r2SCAN meta-GGA predicts that Rb3NiO4 (I-42m, tetragonal) has a maximum atomic magnetic moment μ_max of 2.13 μ_B, a spontaneous magnetization of 0.00 T and an E(lowest non-FM order) − E(FM) of -2 meV per magnetic atom.
r2SCAN meta-GGA gives Li2AgAsSe4 (Pmn21, orthorhombic) a calculated band gap E_g of 1.36 eV.
r2SCAN meta-GGA gives NaAuSc2O4 (P-3m1) a magnetic moment per atom of 0.00 Bohr magnetons per atom.
a learned potential, on a structure that the potential relaxed and DFT didn't gives LiSrCrN3 (P21) a MLIP-relaxed volume (no DFT relaxation) of 13.06 Å^3/atom, a ΔE_f with both energy and relaxation from an ML potential instead of DFT of -0.641 eV/atom and a machine-learned force field energy above the hull of competing phases (MLFF-optimised geometry, not optimised by DFT) of 113 meV atom⁻¹.